Simulation summary

formula; space group; functional; result
Ti3Ag; No. 223; r2SCAN; "nearest neighbours (Ti–Ti) 2.56 Å; nearest neighbours (Ti–Ag) 2.87 Å"
BaCa3Rh; No. 194; r2SCAN; "nearest neighbours (Ca–Rh) 2.78 Å; nearest neighbours (Ba–Ca) 4.09 Å"
tetragonal Mn2Sb; P4/nmm; r2SCAN; "nearest neighbours (Mn–Sb) 2.77 Å; nearest neighbours (Mn–Mn) 2.80 Å"
GdMgAg; P-62m; r2SCAN; "nearest neighbours (Mg–Ag) 2.83 Å; nearest neighbours (Gd–Ag) 3.14 Å"
HfCo4B; No. 191; r2SCAN; "nearest neighbours (Co–B) 2.02 Å; nearest neighbours (Co–Co) 2.38 Å; nearest neighbours (Hf–B) 2.78 Å; nearest neighbours (Hf–Co) 2.78 Å"
Cs2KPbF8; P2/m; r2SCAN; "nearest neighbours (F–F) 1.96 Å; nearest neighbours (Pb–F) 2.07 Å; nearest neighbours (K–F) 2.65 Å; nearest neighbours (Cs–F) 2.89 Å"
LaIrPt; No. 74; r2SCAN; "nearest neighbours (Pt–Pt) 2.72 Å; nearest neighbours (Ir–Pt) 2.74 Å; nearest neighbours (La–Ir) 3.21 Å"
C2H5KN3O4PS; No. 2; r²SCAN+rVV10; "nearest neighbours (O–H) 0.98 Å; nearest neighbours (N–H) 1.03 Å; nearest neighbours (C–O) 1.24 Å; nearest neighbours (P–O) 1.51 Å; nearest neighbours (P–S) 1.95 Å; nearest neighbours (K–O) 2.67 Å"
Ba2PtAuZn; No. 11; r2SCAN; "nearest neighbours (Pt–Zn) 2.56 Å; nearest neighbours (Au–Zn) 2.65 Å; nearest neighbours (Ba–Pt) 3.18 Å"
Fr4Pb3F10; No. 139; r2SCAN; "nearest neighbours (Pb–F) 2.39 Å; nearest neighbours (Fr–F) 2.97 Å"
NiPt2Al4; No. 166; r2SCAN; "nearest neighbours (Pt–Al) 2.53 Å; nearest neighbours (Ni–Al) 2.58 Å"
In2HfS3; P21/m; r²SCAN+rVV10; "nearest neighbours (Hf–S) 2.49 Å; nearest neighbours (In–S) 2.75 Å"
Fe5SiC; No. 36; r2SCAN; "nearest neighbours (Fe–C) 1.98 Å; nearest neighbours (Fe–Si) 2.30 Å"
C32H26O8; No. 2; r²SCAN+rVV10; "nearest neighbours (H–O) 1.00 Å; nearest neighbours (C–H) 1.08 Å; nearest neighbours (C–O) 1.23 Å; nearest neighbours (C–C) 1.37 Å"
BaSr3Ga; No. 12; r2SCAN; "nearest neighbours (Sr–Ga) 3.28 Å; nearest neighbours (Ba–Ga) 3.77 Å"
Zr3Zn2O; No. 213; r2SCAN; "nearest neighbours (Zr–O) 2.28 Å; nearest neighbours (Zn–Zn) 2.69 Å"